Computed values

r2SCAN meta-GGA run on AlZn₂Au₄Ag in No. 166 finished: electrons per atom (filled shells, Al 3p) = 2.8, band centre from the Fermi level (filled shells, Al 3p) = -4.54 eV